Calculated properties

With PW91, we obtain for monoclinic ordered Sc0.8Al0.2N (C2/m) a calculated band gap Eg of 0.22 eV.